## Y5Te, thin (110)-oriented layer, about 13 Å thick
DFT-r2SCAN results
work function Φ: 2.92 eV

## magnesium selenate (I-4), (100)-oriented surface, 10.8 Å film
DFT-PBEsol results
mean nearest-neighbor separation: 1.698 Å
slab thickness between the outermost nuclei: 9.993 Å
minimum distance between any two atoms: 1.601 Å

## SrCa5Mg4 (P4/mmm), (110) surface, 8.4 Å film
DFT-PBEsol results
surface formation energy: 0.57 J/m^2

## Be2CdSe3 (Fdd2), (010)-oriented surface, 11.6 Å film
DFT-HSE06 results
surface formation energy: 0.35 J/m^2